wurtzite Al0.67Sc0.33N(0001) film sandwiched between two Al(111) electrodes under short-circuit boundary conditions, 8 cation planes thick, ordered alloy with zigzag chains of the rarer cation, fcc Al strained to fit the film, abrupt single-domain model, with 1/3 O added for each outermost cation at its top interface, polarized toward the top interface / r2SCAN+rVV10 (remark: not checked against measurements; an electrode reconstructed; an electrode reconstructed in the reference capacitor; includes any change in the interface's reconstruction) / energy relative to the stoichiometric interface (O2 reference at 0 K, uncorrected): -4.98 eV per O added